Formula; Space group; System; Theory; Remark; Net p spin on the atom (in its PAW sphere) [electrons]
monoclinic hafnium oxide; P2_1/c, #14; Al–La defect pair (Al_Hf–La_Hf), charge -1, spin 1/2, about C1 symmetry, nucleus: O with 1 O at 2.11 Å and 3 Hf at 2.12 to 2.15 Å, 2.11 Å from the atom with the most spin; HSE06; this charge is never the stable one; 0.415
α-alumina; R-3c, #167; La–Si defect pair (La_Al–Si_Al), charge 0, spin 1/2, about C1 symmetry, nucleus: O with 3 Al at 1.81 to 2.01 Å, 2.35 Å from the atom with the most spin; HSE06; this charge is never the stable one; 0.058
hexagonal gallium nitride; -; Al–Li defect pair (Al_Ga–Li_Ga), charge -1, spin 1/2, about C1 symmetry, nucleus: N with 4 Ga at 1.95 to 1.96 Å, 2.99 Å from the atom with the most spin, the lower in isotropic coupling's size of 2 such; HSE06; -; 0.032
HfZrO4; Pc; Ti on Hf's site next to Y on Hf's site, polar orthorhombic phase, Hf and Zr in alternate (001) planes, charge 0, spin 1/2, about C1 symmetry, nucleus: O with 1 Ti at 1.87 Å, 1 Zr at 2.25 Å and 1 Y at 2.55 Å, 2.26 Å from the atom with the most spin; HSE06; a lower, rearranged state exists; 0.315